First-principles data

Calculations on an ordered monolayer of the amine C6H7N (R-NH2 → RNH2*, R = phenyl) on clean Cu(111) (surface density 4.55 molecules per nm², 2 in each cell) with BEEF-vdW on rev-vdW-DF2 geometries (remark: not checked against measurements) yield a surface work function prior to functionalisation of 4.98 eV.